{"formula": "wurtzite beryllium oxide", "xc": "r2SCAN meta-GGA", "cell length a [angstrom]": 2.690, "cell length c [angstrom]": 4.370, "expt.": "a = 2.698, c = 4.377 Å (bromellite (zincite type), 299 K, X-ray diffraction)"}
{"formula": "Mg₂Ga₂S₂Se₃", "case": "sheet", "xc": "r2SCAN meta-GGA", "cell length a [angstrom]": 3.834, "thickness d from the bottommost to the topmost atom [angstrom]": 12.38}
{"formula": "V₂Pd₉Al", "sg": "P4/mmm", "xc": "r2SCAN meta-GGA", "cell length a [angstrom]": 3.856, "cell length c [angstrom]": 11.70}
{"formula": "MnFe₂CoNi₂", "sg": "P4/mmm", "xc": "DFT (PBEsol)", "cell length a [angstrom]": 2.438, "cell length c [angstrom]": 10.62, "calculated density [g cm⁻³]": 9.027, "average distance from each atom to its closest neighbor [angstrom]": 2.438, "shortest interatomic distance [angstrom]": 2.438}